Computed values

| Compound | System | Theory | Remark | Result |
|---|---|---|---|---|
| [110]-axis ATGB with a 34.3° tilt angle and (6̄ 6 5)/(1 1̄ 3̄) boundary planes in CsCl-structure RuAl | - | LAK + Landauer transport | the same calculation in r2SCAN missed its lab check on pure metals' clean boundaries | specific resistance 1.53 fΩ m²; mean electron reflection probability (incident from the (-6 6 5) grain) 68.0 %; mean electron reflection probability (incident from the (1 -1 -3) grain) 66.7 %; Landauer conductance per area 0.4412 ×10¹⁵ S/m² |
| Σ59 (3 3 10)[1-10] symmetric tilt grain boundary in bcc Mo | - | LAK + Landauer transport | the same calculation in r2SCAN missed its lab check | specific resistance 0.990 fΩ m²; mean electron reflection probability 53.9 %; Landauer conductance per area 0.5443 ×10¹⁵ S/m² |
| the fcc Rh(111) / Si-terminated fluorite NiSi2(111) junction | listed from the bottom up, matched at 13:7 surface cells, strained by up to 2%, each crystal's close-packed rows turned from the last one's by 5° | PBEsol + Landauer transport | the same calculation in r2SCAN missed its lab check on sharp joins of pure metals; an idealized interface | specific resistance 2.22 fΩ m²; mean electron reflection probability (incident from the lower Rh) 85.4 %; mean electron reflection probability (incident from the upper NiSi2) 53.9 %; Landauer conductance per area 0.3139 ×10¹⁵ S/m² |
| bcc Mo(110)/melt-quenched W₅Si₃/bcc Mo(110) junction with a W₅Si₃ thickness of about 10 Å | 3 small samples computed, value for the lowest in energy, bottom layer written first and top layer last, close-packed atomic rows parallel | r2SCAN + Landauer transport | this method missed its lab check on sharp joins of pure metals; a learned potential made the glass; the film is partly ordered | specific resistance 2.81 fΩ m²; mean electron reflection probability 76.5 %; Landauer conductance per area 0.2725 ×10¹⁵ S/m² |
| the asymmetric 70° grain boundary (1 0 1)/(-5 -1 -2) in Os2Al3-type Ru2Al3 | - | LAK + Landauer transport | the same calculation in r2SCAN missed its lab check on pure metals' clean boundaries; a form of nearly equal energy has another resistance | specific resistance 3.08 fΩ m²; mean electron reflection probability (incident from the (1 0 1) grain) 59.2 %; mean electron reflection probability (incident from the (-5 -1 -2) grain) 60.4 %; Landauer conductance per area 0.1941 ×10¹⁵ S/m² |
| Σ25 (430)[001] symmetric tilt grain boundary in rock-salt ZrN | - | PBEsol + Landauer transport | the same calculation in r2SCAN missed its lab check on pure metals' clean boundaries; may depend on the cell's size | specific resistance 0.664 fΩ m²; mean electron reflection probability 42.9 %; Landauer conductance per area 0.6462 ×10¹⁵ S/m² |
| Ti-terminated NaCl-type TiN(111)/fcc Ir(111) heterostructure | bottom layer named first, 13:16 surface-cell coincidence, residual strain ≤ 0.4%, close-packed rows at 14° to those of the preceding crystal | r2SCAN + Landauer transport | this method missed its lab check on sharp joins of pure metals; an idealized interface | specific resistance 0.855 fΩ m²; mean electron reflection probability (incident from the lower TiN) 49.5 %; mean electron reflection probability (incident from the upper Ir) 64.6 %; Landauer conductance per area 0.6675 ×10¹⁵ S/m² |
| hcp Re (213̄3) twin boundary | - | r2SCAN + Landauer transport | this method missed its lab check | specific resistance 1.02 fΩ m²; mean electron reflection probability 55.5 %; Landauer conductance per area 0.5440 ×10¹⁵ S/m² |
| Σ25 (430)[001] symmetric tilt grain boundary in fcc Cu | - | PBEsol + Landauer transport | the same calculation in r2SCAN missed its lab check | specific resistance 0.0795 fΩ m²; mean electron reflection probability 8.50 %; Landauer conductance per area 1.070 ×10¹⁵ S/m² |
| the asymmetric 52.2° grain boundary (5 -11 3)/(-5 -9 7) (Σ31) in fcc Al | - | LAK + Landauer transport | the same calculation in r2SCAN missed its lab check | specific resistance 0.354 fΩ m²; mean electron reflection probability (incident from the (5 -11 3) grain) 33.5 %; mean electron reflection probability (incident from the (-5 -9 7) grain) 32.0 %; Landauer conductance per area 0.9269 ×10¹⁵ S/m² |
| the CsCl-type NiAl(110) / about 10 Å of melt-quenched Ti3SiN4 / CsCl-type NiAl(110) junction | the lowest in energy of 3 small samples, listed from the bottom up, close-packed rows parallel | LDA + Landauer transport | the same calculation in r2SCAN missed its lab check on sharp joins of pure metals; a learned potential made the glass; its magnetic state is unsure | specific resistance 4.88 fΩ m²; mean electron reflection probability 83.7 %; Landauer conductance per area 0.1716 ×10¹⁵ S/m² |
| CSL Σ=3 asymmetric tilt boundary in fcc Ir, with (552) of one grain facing (112) of the other and a common [11̄0] tilt axis | - | LAK + Landauer transport | the same calculation in r2SCAN missed its lab check | specific resistance 0.243 fΩ m²; mean electron reflection probability (incident from the (552) grain) 31.9 %; mean electron reflection probability (incident from the (112) grain) 32.6 %; Landauer conductance per area 1.326 ×10¹⁵ S/m² |